With r2SCAN on r2SCAN+rVV10 geometries, we obtain for a C atom (bonded to 3 H and Ga, and to Hf of the surface) of intact adsorbed GaMe3 on clean (001)-oriented monoclinic HfO2 surface (surface coverage 0.95 nm⁻²) (remark: the surface is metastable, as it has a lower form) an initial-state Bader charge of C (no core hole) of -0.67 e, a final-state Bader charge of C, including the core-hole charge of -1.35 e and an increase in the adsorbate's Bader electron population with the core hole (an overestimate of the charge transfer) of 0.22.

With r2SCAN on r2SCAN+rVV10 geometries, we obtain for a C atom (in C6H8Ru; bonded to 2 H and 2 C; one of 2 alike) of reacted (benzene)(1,3-cyclohexadiene)ruthenium (split into C6H8Ru (on O and Ru) and C6H6 (with no bond to the surface)) on Ru(0001)-p(2×2)-O (θ = 1/4, hcp sites) (surface coverage 0.99 nm⁻²) (remark: other products may be lower) an initial-state Bader charge of C (no core hole) of -0.01 e, a final-state Bader charge of C, including the core-hole charge of -1.05 e and an increase in the adsorbate's Bader electron population with the core hole (an overestimate of the charge transfer) of 0.72.

Calculations on a C atom (bonded to 2 H, N and C) of intact adsorbed (3-aminopropyl)triethoxysilane on pristine molybdenum (110) substrate (surface coverage 0.65 nm⁻²) with r2SCAN on r2SCAN+rVV10 geometries yield an initial-state Bader charge of C (no core hole) of 0.40 e, a final-state Bader charge of C, including the core-hole charge of -0.75 e and an increase in the adsorbate's Bader electron population with the core hole (an overestimate of the charge transfer) of 0.53.

With r2SCAN on r2SCAN+rVV10 geometries, we obtain for a C atom (in a molecule with no bond to the surface; bonded to O and 3 C; one of 4 alike) of intact adsorbed Hf(OtBu)4 on (0001)-oriented α-Al2O3 with its surface hydroxylated to 15.3 bridging OH per nm² (surface coverage 0.73 nm⁻²) an initial-state Bader charge of C (no core hole) of 0.59 e, a final-state Bader charge of C, including the core-hole charge of -0.51 e, an increase in the adsorbate's Bader electron population with the core hole (an overestimate of the charge transfer) of 0.06 and a range of initial-state C 1s core-level shifts among like atoms (max − min) of 0.13 eV.